Simulation summary

Formula & Space group & System & Theory & Remark & Result \\
\hline
rhombohedral Y3Sc2Al2N7 & R3m & C-on-N substitution (C_N) (site 2 of 7), 1-in-21 replacement & r²SCAN & - & lattice constant a 3.250 Å; lattice constant c 54.91 Å; mean distance from the doped site to its 6 nearest neighbours 2.259 Å; change in volume per atom 0.623 % \\
rhombohedral cadmium silicon diphosphide & R3m & (11-20) face, 5.9 Å slab & revPBE & doubtful: it includes the strain energy of another functional's geometry & surface energy 0.30 J/m2 \\